Calculated properties

Within r²SCAN, the (0001) surface of Cu2Al in P6122 (slab: large) is found to have a meta-GGA (r2SCAN) adsorption energy for *Cl of -1.01 eV.
Within r²SCAN, orthorhombic Al2 Cu3 in Cmcm (slab: large) (remark: −1.23 eV on another face) is found to have a meta-GGA (r2SCAN) adsorption energy for *Cl of -0.94 eV.